With DFT (r2SCAN), we obtain for the MgNi$_{2}$O$_{4}$ (001) surface in I4$_{1}$/amd a surface energy of 0.85 J/m2. Calculations on La5Ga3Ti3O18 in C2/m with hybrid DFT (HSE06) yield a formation energy from the elements of -3.09 eV/atom. With hybrid DFT (HSE06), we obtain for CsGaS$_{2}$-mC16 a calculated VBM–CBM gap of 4.29 eV. Calculations on ZnB₁₂C₂ in Imma with DFT (r2SCAN) yield a net spin moment of 0.00 μB per atom.